When Y$_2$RuAl$_4$Ge$_2$ (yttrium ruthenium aluminum germanide) in #139 is calculated with r2SCAN meta-GGA, the imaginary part of the interband dielectric function at 3 eV is 14 and the imaginary part of the interband dielectric function at 5 eV is 11.
When YRuCu in Imma is calculated with r2SCAN meta-GGA, the ρλ figure of merit along the worst transport axis is 19.9 ×10⁻¹⁶ Ω m².
When ZrNi$_4$Rh intermetallic in #216 is calculated with r2SCAN meta-GGA, the imaginary part of the interband dielectric function at 3 eV is 16 and the imaginary part of the interband dielectric function at 5 eV is 9.3.
We ran r2SCAN meta-GGA on PbWO$_6$Se in #2 and found that its electron effective mass m* is 1.40 mₑ.